First-principles data

Within MACE-MPA-0 (machine-learned potential), Ru6SiSb (space group P4/mmm) is found to have a formation energy per atom of 0.1 eV atom⁻¹.
Ti5Ni3 (space group No. 123) was studied in DFT (PBEsol), where its cell volume per atom equals 14 Å^3/atom.
Sc3BiTe2 (space group No. 71) was studied in rSCAN, where its DOS near EF (about ±0.2 eV) equals 0.646 states/eV per atom.
Na6AsPS8 (space group Pm) (-1% uniaxial strain along [001]) was studied in DFT (PBEsol), where its computed smallest direct gap equals 2.188 eV.
C13H16Ru (space group No. 19) (at 4 GPa) was studied in HISS (remark: doubtful), where its hole effective mass (harmonic mean over directions) equals 5.603 m₀.
Within DFT (PBEsol), Sr8Ir4Fe3Co (space group R3m) is found to have a cell volume per atom of 30 Å^3/atom.
Within vdW-DF, Ca3Cd4In2 (space group C2/m) is found to have a DOS near EF (about ±0.2 eV) of 0.429 states/eV per atom.
Within SevenNet-l3i5 (machine-learned potential), CsVSb (space group No. 129) is found to have a cell volume per atom of 40 Å^3/atom.
Within DFT (r2SCAN), Cs2CaCd2Te4 (space group No. 12) is found to have a cell volume per atom of 39 Å^3/atom.
CsK2Cl3 (space group No. 164) was studied in DFT (r2SCAN), where its G_VRH equals 8.76 GPa, its E_Hill equals 22.49 GPa, its elastic stiffness constant C11 equals 27.53 GPa, its elastic stiffness constant C12 equals 9.44 GPa and its elastic stiffness constant C13 equals 14.02 GPa.
MgCd2Sn2Se5 (space group No. 166) was studied in SevenNet-l3i5 (machine-learned potential), where its B0 equals 57 GPa.
MgIn2SiN4 (space group No. 121) (+2.4% isotropic strain within the (001) plane) was studied in HSE12, where its computed smallest direct gap equals 3.020 eV.
LiSc4Co2 (space group No. 166) was studied in PBEsol+DMFT, where its largest long-lived d-shell local moment in the paramagnetic state equals 0.024 μB, its maximum equal-time d-shell moment equals 1.381 μB and its QP mass enhancement equals 1.043.
Within sX-LDA, TiSi2-type RuAl2 (uniaxial strain ε = +3.6% along [010]) is found to have a computed smallest direct gap of 1.387 eV.
Within DFT (r2SCAN), W2GeSn3 (space group Cm) (+4.5% shear strain between [010] and [001]) is found to have a DOS near EF (about ±0.2 eV) of 0.211 states/eV per atom, a strain energy Es of 15.79 meV per atom and a shear stress τ of 6.086 GPa.
Within DFT (r2SCAN), Cr7Ir (space group No. 123) (remark: doubtful) is found to have a net magnetic moment μ of 0.4 μB/atom.
PtPdSi (space group No. 62) was studied in PET-OMAD-S (machine-learned potential), where its cell volume per atom equals 14 Å^3/atom.
33R-SiC (at 12 GPa) was studied in DFT (r2SCAN), where its change in cell volume equals -4.697 %.
Within DFT (r2SCAN), HgTa2O6 (space group No. 136) (-1.5% isotropic strain within the (001) plane) is found to have a cell volume per atom of 13 Å^3/atom.
Within DFT (r2SCAN), Pb2CSn (space group No. 40) (+1.5% isotropic strain within the (001) plane) is found to have a cell volume per atom of 27 Å^3/atom.
Measurements on LiTaO3 (hexagonal, R3c) find a formation enthalpy of -1419.2 kJ/mol, or -2.9418 eV/atom (298 K). Within MACE-MPA-0+D3(BJ) (machine-learned potential), LiTaO3 (space group No. 62) is found to have a formation energy per atom of -2.8 eV atom⁻¹.
Within N12, Cd3Pb3S2Se4 (space group No. 156) is found to have a computed smallest direct gap of 1.384 eV.
Ca4AuO5 (space group I4/m) was studied in MACE-MPA-0 (machine-learned potential), where its cell volume per atom equals 14 Å^3/atom.
MnNiAl2 (space group No. 123) was studied in GAM, where its cell volume per atom equals 13 Å^3/atom.
Within DFT (r2SCAN), Fe4TiSi3 (space group No. 123) (under biaxial strain of +2% in the (001) plane, other dimensions fixed) is found to have an average nearest-neighbour interatomic distance of 2.422 Å, a minimum first-shell distance around Ti of 2.468 Å and a first-shell Ti bond distance (max.) of 2.468 Å.
Within r²SCAN+rVV10, ZrNi3Ge2Si2 (space group Pm) is found to have a cell volume per atom of 14 Å^3/atom.
Zr4GaB (space group No. 124) (at 5 GPa) was studied in optPBE-vdW, where its computed electronic band gap equals 0.0 eV.
Within DFT (PBEsol), YAuZn2Ge (space group No. 107) is found to have a DOS near EF (about ±0.2 eV) of 0.303 states/eV per atom.
W4S6TeSe (space group No. 1) was studied in B3PW91, where its computed electronic band gap equals 1.9 eV.
Within BLYP, Zn2AlNS2 (space group No. 36) is found to have a computed smallest direct gap of 2.490 eV.
Within hybrid DFT (HSE06), Ag2GeSTe2 (space group No. 36) (uniaxial strain ε = -0.8% along [100]) is found to have a computed electronic band gap of 0.6 eV.
Pd2AuTe6 (space group No. 163) was studied in DFT (r2SCAN), where its density equals 8.559 g/cc, its average nearest-neighbour interatomic distance equals 2.738 Å, its lattice constant a equals 7.125 Å and its c lattice constant equals 10.37 Å.